First-principles data

crystal	symmetry	functional	u_rms(Cu) along a at 298 K [Å]	r.m.s. amplitude of vibration of copper parallel to the b axis at 298 K [Å]	Cu c-axis RMS displacement at 298 K [Å]	u_rms(P) along a at 298 K [Å]	r.m.s. amplitude of vibration of phosphorus parallel to the b axis at 298 K [Å]	P c-axis RMS displacement at 298 K [Å]
Cu3(PO4)2	P-1	r2SCAN meta-GGA	0.094	0.110	0.078	0.067	0.079	0.065